According to r2SCAN+rVV10 with HSE06 band edges, FePt(100) on top of BaSe3(101) (remark: this method failed a lab check: a barrier's change between two metals on one substrate) has an n-type SBH of 1.02 eV and a p-type SBH of 0.839 eV.